Computed values

crystal	symmetry	case	method	remark	result
β-Si3N4(0001) with 6.0 NH2 and 6.0 NH per nm²	-	band of the rock of NH2 bonded to two Si (one mode per cell) at the reacting site after the step N-MoF5* + NH3 → N-MoF4(NH2)* + HF (earlier: MoF6 binds at N-H and loses F as HF; one surface proton had also moved), 1.5 nm² cell	PBEsol	such values missed their lab check in r2SCAN+rVV10; the product may have lower forms; less sure, as it couples to atoms that were held	harmonic vibrational frequency 791 cm⁻¹
pristine Si(001)(2×1)	-	band of the antisymmetric deformation of SiH3 bonded to C (mixed with the umbrella of SiH3 bonded to C; 2 modes per cell) at the reacting site after the step SiH4(g) → SiH3* + H* (at the two atoms of one dimer (bare Si and bare C)), cell area 2.4 nm²	rev-vdW-DF2	another conformer than in r2SCAN+rVV10; the product may have lower forms	intensity-weighted harmonic frequency ΣI_iω_i/ΣI_i 904 cm⁻¹
4H-carborundum	-	P atom occupying a Si lattice site neighboring an interstitial O atom, 4H polytype, charge -1, Cs symmetry, local vibrational mode: the 2nd highest of 5, mostly of atoms other than the defect's O and P, in a phonon gap	PBEsol at r2SCAN's lattice	its lab check passed, but had no case like this	harmonic frequency 672 cm⁻¹
α-cristobalite SiO2(101) slab bearing 4.9 single silanols (≡Si-OH) per square nanometer of surface	-	band of the antisymmetric Al-O stretch of OH bonded to Al (mixed with the bend of OH bonded to Si; one mode per cell) at the reacting site before the step Al-O-H* + Hf(NMe2)4 → Al-O-Hf(NMe2)3* + HNMe2 (earlier: AlMe3 monomer binds at O-H and loses Me as CH4, then H2O replaces the grafted group's Me with OH, releasing CH4 (twice)), cell area 1.6 nm²	r2SCAN+rVV10	such values missed their lab check in r2SCAN+rVV10	harmonic vibrational frequency 865 cm⁻¹
O/Ru(0001) at θ = 1/4 ML, hcp hollow sites, (2×2)	-	band of the rock of CH3 bonded to Pt (mixed with the bend of CH bonded to two C and Pt; 5 modes per cell) at the reacting site after the step Pt(MeCp)Me3 → Pt(MeCp)Me2* + Me*, cell area 1.0 nm²	r2SCAN+rVV10	such values missed their lab check in r2SCAN+rVV10; the product may have lower forms	intensity-weighted harmonic frequency ΣI_iω_i/ΣI_i 830 cm⁻¹; harmonic frequency with H replaced by D 618 cm⁻¹
hydroxylated (001)-oriented monoclinic HfO2 surface with 7.6 × 10¹⁴ bridging OH/cm²	-	band of the O-H stretch of hydrogen-bonded OH bonded to two Hf (the lower in wavenumber of 2 such; one mode per cell) at the reacting site after the step O-H* + MoO2Cl2 → O-MoO2Cl* + HCl, cell area 1.1 nm²	PBEsol	such values missed their lab check in r2SCAN+rVV10; the product may have lower forms	harmonic vibrational frequency 2601 cm⁻¹
bare GaAs(110)	-	band of the antisymmetric C-H stretch of CH3 bonded to N (the lower in wavenumber of 2 such; 2 modes per cell) at the reacting site after the step SiMe3(NMe2) → SiMe3* + NMe2*, 1.4 nm² cell	r2SCAN+rVV10	the product may have lower forms	intensity-weighted harmonic frequency ΣI_iω_i/ΣI_i 2950 cm⁻¹; anharmonic frequency (Morse estimate) 2819 cm⁻¹; harmonic frequency with H replaced by D 2183 cm⁻¹
θ-Al2O3	C2/m	N on O's site next to N on O's site, charge +2, at a 3-fold site of O, Ci symmetry, local vibrational mode: the only one, mainly a stretch of N-N	HSE06 at r2SCAN's lattice	its lab check passed, but had no case like this	harmonic frequency 1601 cm⁻¹